When a substitutional O dopant in diamond-cubic germanium (#227) (defect charge -1, 1 unpaired spin, O shifted off its lattice site, akin to an interstitial-vacancy complex) is calculated with r²SCAN (remark: rough, as an atom is too loosely held to be harmonic), the O–Ge stretching force constant for the 2 nearest Ge atoms among the neighbors of O and of its initial site is 12.6 eV/Å² and the stretching constant k(O–Ge) for the 3rd–4th nearest Ge among atoms neighboring O or its starting site is 0.2 eV/Å².